When Cu3AsSe4 [P-43m] is calculated with DFT-HSE06, the density of states within about 0.2 eV of the Fermi energy is 0.179 states/eV per atom.
When Al2B6Zn [P6/mmm] (at the lattice parameters of MgAl2B6) is calculated with rSCAN, the density of states within about 0.2 eV of the Fermi energy is 0.091 states/eV per atom.
We ran DFT-PBEsol on AlAsBSb [Pmm2] and found that its density of states within about 0.2 eV of the Fermi energy is 0.075 states/eV per atom, its modulus of rigidity (Hill average) is 47.94 GPa, its Young's modulus E in the Hill approximation is 120.0 GPa, its VRH Poisson's ratio is 0.252, its empirical Vickers hardness estimate is 7.239 GPa and its polycrystalline P-wave velocity is 5.515 km s⁻¹.
When CaIrNiSi2 [I-4m2] is calculated with vdW-DF2, the density of states within about 0.2 eV of the Fermi energy is 0.617 states/eV per atom, the modulus of rigidity (Hill average) is 42.57 GPa, the Young's modulus E in the Hill approximation is 111.9 GPa, the elastic tensor component C11 is 166.7 GPa, the elastic tensor component C12 is 50.61 GPa and the elastic tensor component C13 is 76.44 GPa.
When As2CuHfSr [I-4m2] is calculated with PBEsol+SOC, the density of states within about 0.2 eV of the Fermi energy is 0.717 states/eV per atom.
When C2GeInTi4 [P-6m2] is calculated with DFT-r2SCAN, the density of states within about 0.2 eV of the Fermi energy is 0.395 states/eV per atom.
We ran HSE03 on Al2PtRh [P4/mmm] and found that its density of states within about 0.2 eV of the Fermi energy is 0.208 states/eV per atom, its mean Fermi speed is 10.13 10⁵ m/s, its modulus of rigidity (Hill average) is 98.02 GPa, its Young's modulus E in the Hill approximation is 254.5 GPa, its VRH Poisson's ratio is 0.298 and its polycrystalline P-wave velocity is 5.662 km s⁻¹.
We ran DFT-HSE06 on SrMgCu2Si2 [P-3m1] and found that its density of states within about 0.2 eV of the Fermi energy is 0.345 states/eV per atom, its modulus of rigidity (Hill average) is 48.65 GPa, its Young's modulus E in the Hill approximation is 118.8 GPa, its elastic tensor component C11 is 166.4 GPa, its elastic tensor component C12 is 40.50 GPa and its elastic tensor component C13 is 33.32 GPa.